DFT results

the reaction CH2NC(CH3)NC* → CHNC(CH3)NC* + H* on Ni(111) was studied in r2SCAN+rVV10//rev-vdW-DF2 (remark: not checked against measurements), where its ΔrE for separately adsorbed species equals -0.24 eV.
Within r2SCAN on r2SCAN+rVV10 geometries, the reaction Si-H + CH3OH → Si-OCH3 + H2 of one molecule with one Si-H bond in a-SiN:H ([H] = 20 at.%, cell composition Si44N62H26) (lowest found in a search over such bonds) (remark: the same calculation in r2SCAN+rVV10 missed its lab check on reaction energies; the glass is a bond-switching model) is found to have a net reaction energy (zero at infinitely separated molecule and glass, byproduct evolved as free gas, exothermic negative) of -1.24 eV.
Within optB88-vdW//rev-vdW-DF2, the reaction CH3NH2* → CH2NH2* + H* on Ir(111) (remark: not checked against measurements) is found to have a ΔrE for separately adsorbed species of -0.10 eV.
The etch step *WI2 + *I → WI3(g) (the W is an adatom, and takes I from the terrace) on W(110) with 0.9 I per nm² on its terrace (1.13 nm² cell) was studied in r2SCAN+rVV10 (remark: not checked against measurements; other bonds change too; the open-shell product is less sure), where its overall reaction energy to the desorbed products equals 7.91 eV and its energy change on desorption of the gaseous product equals 7.54 eV.
Within RPBE//rev-vdW-DF2, the reaction cyclo[CCHCH2CH2CHCHCHCH]* → cyclo[CCHCH2CHCHCHCHCH]* + H* on Si-terminated IrSi(011) (axes b < a < c) (remark: not checked against measurements) is found to have a ΔrE for separately adsorbed species of 0.32 eV.
The reaction [C2H3O2]* + Hf(OiPr)4 → OiPr* + [C2H3O2]Hf(OiPr)3 (Hf(OiPr)4 = tetraisopropoxohafnium) at a full inhibitor layer of acetic acid (bound by AcOH + OH* → C2H3O2* + H2O; 3.4 per nm²), less one molecule per cell, on amorphous SiO2 with 4.1 OH/nm² (1.45 nm² cell) was studied in optB88-vdW//r2SCAN+rVV10 (remark: not checked against measurements; one patch of a glass that a learned potential made; the slab has a lower form), where its adsorbed-product state energy with respect to the isolated reactants equals -1.98 eV and its reaction energy between isolated reactants and isolated products equals -0.33 eV.
Within HSE06-D3(BJ)//r2SCAN+rVV10, the etch step (*Ge)2SiCl2 → the surface without it + SiCl2(g) (SiCl2 leaving; once the site has reacted with 1 Cl2; Ge in place of three of the site's Si neighbours) on Cl-terminated Si(100)-(2×1), one Cl per dimer atom (1.18 nm² cell) (remark: r2SCAN+rVV10 missed its lab check on desorption; includes the strain of a crowded layer) is found to have an overall reaction energy to the desorbed products of 1.54 eV and an energy change on desorption of the gaseous product of 0.38 eV.
Within r2SCAN on r2SCAN+rVV10 geometries, the reaction P-O + H2 → P-H + H-O of one molecule with one P-O bond in phosphosilicate glass (PSG) with P:Si = 1:8 (Si32P4O74 model) (mean over 3 typical bonds) (remark: the same calculation in r2SCAN+rVV10 missed its lab check on reaction energies; the glass is a bond-switching model) is found to have an energy of reaction from the separated gas molecule and glass, negative when energetically favored of 0.57 eV.
the reaction MoO(N(CH3)2)* → MoO* + N(CH3)2* on Mo(321) was studied in r2SCAN+rVV10//rev-vdW-DF2 (remark: this method puts whole depositions too far uphill), where its ΔrE for separately adsorbed species equals -0.54 eV.
Within RPBE//r2SCAN+rVV10, the etch step HF(g) → F (on 1 Al) + H (on 1 N) (HF splitting its H-F bond, starting over Al and N) on clean AlN(10-10) surface (0.93 nm² cell) (remark: not checked against measurements) is found to have a reaction energy from separated reactants to product of -3.15 eV.
Within r2SCAN+rVV10//rev-vdW-DF2, CH3C(C)(CH3)NH2(a) → CH3C(C)CH3(a) + NH2(a) on the ruthenium (0001) surface (remark: not checked against measurements) is found to have a ΔrE for separately adsorbed species of -0.44 eV.
Within optB88-vdW//rev-vdW-DF2, the reaction CH3C(C)NH* → CH3CNH* + C* on Rh(111) (remark: not checked against measurements) is found to have a ΔrE for separately adsorbed species of 0.05 eV.
the dissociation step Zn(C2H5)(a) → Zn(a) + C2H5(a) on cobalt (0001) was studied in RPBE//rev-vdW-DF2 (remark: this method puts whole depositions too far uphill), where its ΔrE for separately adsorbed species equals 0.64 eV.
Within rev-vdW-DF2, surface decomposition of CHCHNH* to CHCHN* + H* on the Si termination of NiSi2(111) (remark: not checked against measurements) is found to have a ΔrE for separately adsorbed species of 0.59 eV.
Within optB88-vdW//r2SCAN+rVV10, the reaction GeCl4 → GeCl3* + Cl* on amorphous Al2O3 with 7.2 OH/nm² (1.11 nm² cell) (remark: not checked against measurements; a product has no bond to the surface, and might desorb; one patch of a glass that a learned potential made; the slab has a lower form) is found to have an adsorbed-product state energy with respect to the isolated reactants of -1.09 eV.
Within r2SCAN on r2SCAN+rVV10 geometries, the reaction B-O + NH3 → B-NH2 + H-O of one molecule with one B-O bond in B-doped silica glass with B/Si = 4/15 (simulated as Si30B8O72) (lowest found in a search over such bonds) (remark: the same calculation in r2SCAN+rVV10 missed its lab check on reaction energies; the glass is a bond-switching model) is found to have an energy of reaction from the separated gas molecule and glass, negative when energetically favored of -0.47 eV.
CH3N(C)CCHN(CH2)CH2* → CH2N(CH2)CHC* + CH3NC* on Ni-terminated δ-Ni2Si(100) (lattice parameters b < a < c) was studied in optB88-vdW//rev-vdW-DF2 (remark: not checked against measurements), where its ΔrE for separately adsorbed species equals -0.29 eV.
Within r2SCAN+rVV10//rev-vdW-DF2, the reaction Sc(Me-amd)* → Sc(CH3NC(CH3)NCH2)* + H* on Al/Sc-terminated Al3Sc(111) (Me-amd: N,N'-dimethylacetamidinate) (remark: this method puts whole depositions too far uphill) is found to have a ΔrE for separately adsorbed species of 0.07 eV.
Within RPBE//rev-vdW-DF2, the reaction CoCp(CO)2* → CoCp(CO)* + CO* on Si-terminated CoSi2(111) (remark: this method puts whole depositions too far uphill) is found to have a ΔrE for separately adsorbed species of -0.90 eV.
Ru(C2H5)F4* → RuF4* + C2H5* on Al-terminated RuAl(100) was studied in optB88-vdW//rev-vdW-DF2 (remark: this method puts whole depositions too far uphill), where its ΔrE for separately adsorbed species equals -0.25 eV.
Within RPBE//rev-vdW-DF2, the reaction Me-amd* + H2O2* → HMe-amd* + OOH* on Cu(111) (HMe-amd: N,N'-dimethylacetamidine, Me-amd: N,N'-dimethylacetamidinate) (remark: not checked against measurements) is found to have a ΔrE for separately adsorbed species of -0.02 eV.
The reaction Mo(CO)5* + H2 → Mo(CO)4(H2)* + CO on a-TiO2 (4.1 OH nm⁻²) with adsorbed Mo(CO)5 formed from Mo(CO)6 by release of CO (1.46 nm² cell) was studied in optB88-vdW//r2SCAN+rVV10 (remark: not checked against measurements; one patch of a glass that a learned potential made), where its adsorbed-product state energy with respect to the isolated reactants equals 0.75 eV, its reaction energy between isolated reactants and isolated products equals 0.95 eV and its gaseous product desorption energy equals 0.20 eV.
Within HSE06-D3(BJ)//r2SCAN+rVV10, the reaction C4H7O2* + H* → nPrCOOH at a full inhibitor layer of butanoic acid (bound by nPrCOOH + NH2* → C4H7O2* + NH3; 4.3 per nm²) on NH2/NH-terminated amorphous Si3N4 (4.3 NH2/nm², 4.3 NH/nm²) (1.16 nm² cell) (remark: r2SCAN+rVV10 missed its lab check on layers' densities and losses; its edge-sharing tetrahedra may be unusually reactive; one patch of a glass that a learned potential made; the slab has a lower form) is found to have a ΔE_rxn to the adsorbed products of 2.56 eV, an energy of reaction to the separated products of 4.35 eV and a gaseous product desorption energy of 1.79 eV.
the reaction OSiO* → SiO* + O* on Si-terminated MnP-type RhSi(011) (axes b < a < c) was studied in rev-vdW-DF2 (remark: not checked against measurements), where its ΔrE for separately adsorbed species equals 1.20 eV.